First-principles data

According to DFT-r2SCAN, Ca2ReC2 (space group Pnma, no. 62) has a ρ of 5.35 g cm⁻³, an energy relative to the most stable decomposition products of 53 meV atom⁻¹, an E_coh of 5.49 eV per atom and a DOS at the Fermi level of 0.22 per eV per atom.

At the DFT-r2SCAN level, ZrBeC (space group P63/mmc, no. 194) shows an electrical resistivity of a square nanowire 8 nm wide at 300 K (r2SCAN) of 29.2 μΩ cm.

According to r²SCAN+rVV10, KDyTe2 (space group R-3m, no. 166) has a ρ of 5.46 g cm⁻³ and an energy relative to the most stable decomposition products of -158 meV atom⁻¹.

At the DFT-r2SCAN level, MgAgSb (space group P-43m, no. 215) shows a ρ of 6.28 g cm⁻³ and an E_coh of 2.63 eV per atom.

At the DFT-r2SCAN level, NaCuMgSiS4 (space group Pc) shows a high-frequency relative permittivity of 4.70, a lowest optical phonon frequency at Γ of 63 1/cm and a highest Γ-point phonon frequency including LO–TO splitting of 555 1/cm.

According to r²SCAN, static, by perturbation theory, AgBiP2Se6 (space group R3) has a powder-averaged static SHG coefficient of 55.35 pm/V and a maximum co-polarised NLO coefficient d in the static limit of 78.88 pm/V.

According to DFT-r2SCAN, Eu2BN2Br (space group R-3m, no. 166) has a V/N of 20.7 Å^3/atom.

At the r²SCAN+U level, MnPdPt2O6 (space group P2/m, no. 10) shows a largest atomic magnetic moment of 3.39 μB, a magnetization of 0.34 T, an absolute spin polarisation at the Fermi level of 84 % and an energy advantage of parallel spin alignment over the best alternative arrangement of 14 meV per magnetic atom.

At the DFT-HSE06 level, TiTaOs4AlSi (space group P4/mmm, no. 123) (temperature: 300) shows a phonon thermal conductivity in the direction of highest conductivity at 300 K from HSE06 Boltzmann transport calculations of 21.38 W/(m K), a mean phonon thermal conductivity κph at 300 K for isotopically pure material (Boltzmann transport, HSE06) of 21.55 W/(m K), a 4ph share of the total scattering rate of heat-carrying phonons at 300 K (HSE06 phonon BTE) of 3.8 %, a phonon MFP at 50% of cumulative κL at 300 K from the HSE06 Boltzmann transport equation of 51.7 nm, a κph(300 K) along a from HSE06 Boltzmann transport calculations of 21.38 W/(m K) and a b-axis lattice thermal conductivity at 300 K (HSE06, phonon BTE) of 21.38 W/(m K).

At the r²SCAN+U level, TiO2(H) shows a bulk modulus K of 116 GPa. Experimentally, TiO2 (rutile, P42/mnm) has a bulk modulus of 215.5 GPa (adiabatic, ultrasonic).

According to r²SCAN's bands fitted to HSE06's (with spin-orbit coupling), BiSbSe4 (space group Cm, no. 8) (temperature: 600, bands: hse06, carriers: electrons, doping: 19) has a band gap used in the calculation (HSE06 with spin-orbit coupling) of 0.90 eV.

At the DFT-r2SCAN level, the (11-1) surface of SnGeO4 (space group P2/c) shows a surface energy σ of 1.40 J m⁻².

According to DFT-r2SCAN, InAlO3 (space group Pna21, no. 33) has a V/N of 11.3 Å^3/atom.

According to r²SCAN+rVV10, BiSb2As (space group R3m, no. 160) has a magnetic moment of 0.00 μ_B/atom.

At the DFT-HSE06 level, Sc2HfO5 (space group C2/c, no. 15) shows a calculated smallest valence-to-conduction band separation at the same k-point of 5.96 eV and a calculated energy gap including spin-orbit interaction of 5.84 eV.

At the r²SCAN+rVV10 level, Be3PdTe4 (space group P-4m2, no. 115) shows a formation enthalpy of -0.40 eV per atom.

According to DFT-r2SCAN, Li2GaAlSi2 (space group P-4m2) has a ρ of 2.71 g cm⁻³, an energy relative to the most stable decomposition products of 11 meV atom⁻¹ and an E_coh of 3.40 eV per atom.

According to a learned potential, on a structure that the potential relaxed and DFT didn't, Mg5Al6O14 (space group P-1, no. 2) has a volume after relaxation with a machine-learning interatomic potential instead of DFT of 9.27 Å^3/atom, a MLFF formation energy E_form of the MLFF-optimised structure without DFT re-optimisation of -3.329 eV per atom and a MLIP energy above competing phases (MLIP-relaxed structure, no DFT relaxation) of 50 meV atom⁻¹.

According to DFT-PBEsol, Ti7O8N3 (space group C2/m, no. 12) (wavelength: 555, thickness: 200) has an absolute reflectance anisotropy between polarizations at 555 nm of 4 points.

According to DFT-r2SCAN, BaCa2MgCd5AsP5 (space group P3m1, no. 156) has a ρ of 4.85 g cm⁻³, an energy relative to the most stable decomposition products of 12 meV atom⁻¹ and an E_coh of 3.01 eV per atom.

At the DFT-r2SCAN level, NaPt2Be2 (space group I4/mmm, no. 139) shows an electrical resistivity due to phonon scattering at 300 K in the direction of highest conductivity, calculated with r²SCAN of 18.30 μΩ cm, a ρ_max/ρ_min over crystal directions in r2SCAN of 1.78, a phonon contribution to the resistivity at 77 K (Ziman formula, r2SCAN meta-GGA) of 3.64 μΩ cm, a phonon-limited temperature coefficient of resistivity α (r2SCAN, 300 K) of 0.374 % per K, an electron transport lifetime τtr at 300 K (Drude model, r2SCAN) of 7.9 fs and an unscreened plasma frequency ωp from the r²SCAN functional of 5.38 eV.

According to r²SCAN+rVV10, Ti3Ge (space group Pm-3m, no. 221) has a V/N of 15.8 Å^3/atom.

According to r²SCAN+rVV10, the (010) face of Sr2Ag2Hg2Nb3O10 (space group Cmmm, no. 65) has a vacuum work function of 4.15 eV.

At the r²SCAN with the coupling to phonons level, TaNb6Al (space group R-3m) shows a r2SCAN Sommerfeld coefficient of 39.80 mJ/(mol K²).